Calculated properties

crystal  system  functional  remark  result
InGaZnO₄ glass  reaction In-O + H2S → In-SH + H-O of one molecule with one In-O bond, for one 2.13 Å In–O linkage taken as typical, its attacked In having 6 bonds to O and its outgoing O having 1 to Ga and 2 to In, at 98° and 136° to the linkage  PBE0-D3(BJ) on r²SCAN+rVV10 geometries  a learned potential made the glass  calculated zone-centre energy gap of the cell prior to the molecule's arrival 3.24 eV
La₂Si₂O₇ glass  reaction La-O + H2 → La-H + H-O of one molecule with one La-O bond, at one typical 2.64 Å bond of the attacked LaO8 unit, leaving-group O attached to 1 Si and 3 La, its other bonds at 94°, 98° and 113° to this one  PBE0-D3(BJ) on r²SCAN+rVV10 geometries  a learned potential made the glass; the attacked bond doesn't fully break  calculated HOMO–LUMO gap of the transition-state cell at Γ 5.85 eV; calculated E_g (supercell, Γ, product state) 5.71 eV
amorphous HfSiO4  reaction Hf-O + CH3OH → Hf-OCH3 + H-O of one molecule with one Hf-O bond, at one 1.98 Å bond picked for a low transition state, with the attacked Hf bonded to 6 O, and the leaving O to 1 Si and 1 Hf at an angle of 142° to the bond  PBE0-D3(BJ) on r²SCAN+rVV10 geometries  a learned potential made the glass; the attacked bond doesn't fully break  calculated E_g (supercell, Γ, product state) 6.82 eV
H-free amorphous silicon oxycarbide with 9 at.% C (Si₄₂C₁₀O₆₄ model)  reaction Si-O + H2S → Si-SH + H-O of one molecule with one Si-O bond, at one Si–O–Si linkage of 125°, 1.68 Å breaking bond selected for a low-energy saddle point, target Si bonded to 3 O and 1 C, leaving O to 2 Si  PBE0-D3(BJ) on r²SCAN+rVV10 geometries  the glass is a bond-switching model  calculated zone-centre energy gap of the cell prior to the molecule's arrival 7.16 eV; calculated supercell band gap at Γ with the unreacted molecule nearby 5.87 eV; calculated HOMO–LUMO gap of the transition-state cell at Γ 6.79 eV; calculated E_g (supercell, Γ, product state) 6.99 eV
amorphous SiOCN (hydrogen content 11 at.%, cell composition Si₄₀O₄₀N₁₈C₁₀H₁₄)  reaction Si-N + HBr → Si-Br + H-N of one molecule with one Si-N bond, at a typical bond of length 1.74 Å, where the Si under attack has 3 O and 1 N neighbors and the departing N has 1 H and 2 Si, at 107° and 139° to the bond  PBE0-D3(BJ) on r²SCAN+rVV10 geometries  the glass is a bond-switching model; the attacked bond doesn't fully break  calculated HOMO–LUMO gap of the transition-state cell at Γ 6.07 eV; calculated E_g (supercell, Γ, product state) 5.82 eV
Si₃₂P₄O₇₄ supercell representing PSG with Si/P = 8  reaction P-O + H2S → P-SH + H-O of one molecule with one P-O bond, one 1.59 Å target bond screened for a low TS and a low product, attacked P coordinated by 4 O, leaving O coordinated by 1 P and 1 Si at 136° to the bond  PBE0-D3(BJ) on r²SCAN+rVV10 geometries  the glass is a bond-switching model; the highest of 2 saddles; a higher saddle may lie on the way  calculated HOMO–LUMO gap of the transition-state cell at Γ 6.55 eV
Ta₃N₅ glass  reaction Ta-N + HBr → Ta-Br + H-N of one molecule with one Ta-N bond, single reaction site chosen for low E_product, 1.94 Å bond, first shell of attacked Ta: 5 N, of leaving N: 3 Ta, θ at N = 100° and 102° relative to the bond  PBE0-D3(BJ) on r²SCAN+rVV10 geometries  a learned potential made the glass; the molecule falls apart with no barrier; the attacked bond doesn't fully break  calculated E_g (supercell, Γ, product state) 2.99 eV
amorphous hydrogenated silicon carbonitride (a-SiCN:H) containing 21 at.% hydrogen (Si₄₆N₃₂C₂₆H₂₈ model)  reaction Si-H + HCl → Si-Cl + H2 of one molecule with one Si-H bond, at a representative 1.49 Å Si–H bond, with the attacked Si coordinated by 1 H, 1 N and 2 C, and the leaving H by 1 Si  r²SCAN+rVV10  the glass is a bond-switching model; this glass's gap and easiest reactions may be those of defects  calculated zone-centre energy gap of the cell prior to the molecule's arrival 1.77 eV; calculated supercell band gap at Γ with the unreacted molecule nearby 1.43 eV; calculated HOMO–LUMO gap of the transition-state cell at Γ 1.48 eV; calculated E_g (supercell, Γ, product state) 1.48 eV
Nb₂O₅ glass  reaction Nb-O + H2S → Nb-SH + H-O of one molecule with one Nb-O bond, for one representative 2.01 Å Nb–O bond, attacked Nb coordinated by 5 O, leaving O by 2 Nb, Nb–O–Nb angle 141°  PBE0-D3(BJ) on r²SCAN+rVV10 geometries  a learned potential made the glass  calculated zone-centre energy gap of the cell prior to the molecule's arrival 5.09 eV; calculated supercell band gap at Γ with the unreacted molecule nearby 4.25 eV
amorphous TiSi2O6  reaction Si-O + NH3 → Si-NH2 + H-O of one molecule with one Si-O bond, at one 1.63 Å bond picked as typical, with the attacked Si bonded to 4 O, and the leaving O to 2 Si at an angle of 126° to the bond  PBE0-D3(BJ) on r²SCAN+rVV10 geometries  a learned potential made the glass  calculated zone-centre energy gap of the cell prior to the molecule's arrival 5.76 eV; calculated supercell band gap at Γ with the unreacted molecule nearby 5.80 eV; calculated HOMO–LUMO gap of the transition-state cell at Γ 5.66 eV; calculated E_g (supercell, Γ, product state) 5.80 eV
amorphous ZrSiO4  reaction Si-O + H2 → Si-H + H-O of one molecule with one Si-O bond, at one 1.65 Å bond picked as typical, with the attacked Si bonded to 4 O, and the leaving O to 1 Si and 2 Zr at angles of 98° and 139° to the bond  r²SCAN+rVV10  a learned potential made the glass; the attacked bond doesn't fully break  calculated HOMO–LUMO gap of the transition-state cell at Γ 4.19 eV; calculated E_g (supercell, Γ, product state) 4.05 eV
Zn₂SiO₄ glass  reaction Zn-O + NH3 → Zn-NH2 + H-O of one molecule with one Zn-O bond, one Zn–O bond (3.35 Å, chosen for a low saddle-point energy), Zn under attack 3-fold coordinated by O, leaving O shared by 1 Si and 2 Zn at 65°, 113° and 139° to the bond  PBE0-D3(BJ) on r²SCAN+rVV10 geometries  a learned potential made the glass  calculated zone-centre energy gap of the cell prior to the molecule's arrival 4.80 eV; calculated supercell band gap at Γ with the unreacted molecule nearby 4.91 eV
MgAl₂O₄ glass  reaction Mg-O + HF → Mg-F + H-O of one molecule with one Mg-O bond, single 2.01 Å bond chosen for low E_TS, 5 O around the attacked Mg, 2 Al and 1 Mg around the leaving O, whose other bonds make 98° and 151° with this one  PBE0-D3(BJ) on r²SCAN+rVV10 geometries  a learned potential made the glass; the attacked bond doesn't fully break  calculated HOMO–LUMO gap of the transition-state cell at Γ 6.15 eV; calculated E_g (supercell, Γ, product state) 6.20 eV
amorphous Si4O5N2  reaction Si-O + HCl → Si-Cl + H-O of one molecule with one Si-O bond, at one 1.62 Å bond picked as typical, with the attacked Si bonded to 3 O and 1 N, and the leaving O to 2 Si at an angle of 124° to the bond  PBE0-D3(BJ) on r²SCAN+rVV10 geometries  a learned potential made the glass; the attacked bond doesn't fully break  calculated HOMO–LUMO gap of the transition-state cell at Γ 6.68 eV; calculated E_g (supercell, Γ, product state) 6.68 eV